Simulation summary

At the r2SCAN level, Hf2NZn [Cmcm, #63] shows a real part of the relative permittivity at 633 nm of 3.7 and an optical dielectric constant (imaginary part, 633 nm) of 22.
According to r2SCAN, Al3Hf3PdSi2 [P-62m, #189] has a real part of the relative permittivity at 633 nm of 4.6 and an optical dielectric constant (imaginary part, 633 nm) of 22.